{"compound": "SnS-type SnSe monolayer", "system": "at +4% strain along the armchair axis with the other axis held, in a form that is relaxed from a start with the two planes slid opposite ways, and the metals close together between the chalcogens, on the polar form's lattice", "method": "DFT (r2SCAN)", "remark": "not checked against measurements", "total energy with respect to the polar structure [meV per 4-atom cell]": 113.81}
{"compound": "an SnS-type monolayer of SiGeSeTe (Si and Se above, Ge and Te below)", "system": "second-lowest form kept from a search in a 2×2 cell, on the polar form's lattice, space group P1", "method": "r2SCAN+rVV10", "remark": "not checked against measurements; the gap closes away from the polar form, so it's sensitive to the k-mesh; only roughly relaxed, and may have returned to the polar or another known form", "total energy with respect to the polar structure [meV per 4-atom cell]": -39.00}
{"compound": "SnS-type SnSiSSe monolayer with Si and S on top and Sn and Se on the bottom", "system": "in a form that is relaxed from a start with the two planes slid opposite ways, and the metals close together between the chalcogens, on the polar form's lattice", "method": "DFT (LDA)", "remark": "not checked against measurements; the gap closes away from the polar form, so it's sensitive to the k-mesh", "total energy with respect to the polar structure [meV per 4-atom cell]": -377.36}